{"compound": "SnBi", "space_group": "Fm3̄m", "method": "r²SCAN+rVV10", "current spin polarization P (majority minus minority) [%]": 0.00, "rms electron velocity at the Fermi level [10⁵ m/s]": 14.42, "smallest principal plasma frequency [eV]": 9.32, "resistivity–MFP product [10⁻¹⁶ Ω m²]": 8.5, "ρλ along the best axis [10⁻¹⁶ Ω m²]": 8.5, "worst-axis ρλ product [10⁻¹⁶ Ω m²]": 8.5}
{"compound": "RaNiO3", "space_group": "R-3m", "method": "r²SCAN+U", "incompressibility [GPa]": 101}
{"compound": "Li₂MgNb₄O₈", "space_group": "P2/m", "method": "r²SCAN for the defects, against the other code's G0W0 band edges", "p-type doping limit above the G0W0 VBM [eV]": 0.35, "n-type doping limit below the G0W0 CBM [eV]": 1.23}
{"compound": "BaLaScZrO₆", "space_group": "Pc", "method": "r²SCAN, of the electrons alone, at long wavelengths", "double refraction": 0.021, "index of refraction": 2.135}